r2SCAN-D4/SMD//B3LYP-D4 gives the aqueous cleavage of the Ge-Sn bond of GeH2(OH)-SnH3 (a cluster model of GeSn) by F⁻ (3 further explicit waters, etchant at 1 mol/L, direct path with no adduct) (remark: this method missed its lab check) a Gibbs energy of the reactant complex relative to the separated reactants (25 °C) of 21.5 kJ/mol, a Gibbs energy of the first transition state relative to the separated reactants (Ge-F forms and Ge-Sn breaks, 25 °C) of 95.7 kJ/mol, a Gibbs energy of the intermediate relative to the separated reactants (with the bond broken and a new group on the center, 25 °C) of 68.2 kJ/mol, a Gibbs energy of the second transition state relative to the separated reactants (Ge-O forms and H transfer, 25 °C) of 111.6 kJ/mol and a Gibbs energy of the product complex relative to the separated reactants (25 °C) of 49.8 kJ/mol.

DFT-PBEsol predicts that the Σ9 (221)[1-10] symmetric tilt grain boundary in diamond-cubic Si (remark: from thin grains and few k-points, so it can be tenths of an eV off) has a highest occupied level relative to the bulk valence band maximum of -0.06 eV and a lowest empty level relative to the bulk conduction band minimum of 0.06 eV.

HSE06 (relaxed in HSE06) gives interstitial O in amorphous In-Ga-Zn oxide (In:Ga:Zn = 1:1:2) (at a site where it rests at charge 0 as a peroxide ion, with O bonded to Ga at 2.13 Å, Zn at 2.16 Å, In at 2.22 Å, and O bonded to Ga at 1.91 Å, Zn at 2.10 Å, Zn at 2.11 Å) (remark: a learned potential made the glass; not checked against measurements, and a related check on crystals missed; one site in one model; includes a lasting rearrangement of the glass) a transition level below conduction band (-1/-2) of 1.20 eV, a transition level above valence band (0/-2) of 1.54 eV and a transition level above valence band (-1/-2) of 1.26 eV.

LAK + defect scattering theory predicts that interstitial Ru in RuAl (Pm-3m) (remark: not checked against measurements; may not be converged with the cell's size; a host atom left its site as it relaxed) has a residual resistivity in the dilute limit of 22.3 μΩ cm per at.%.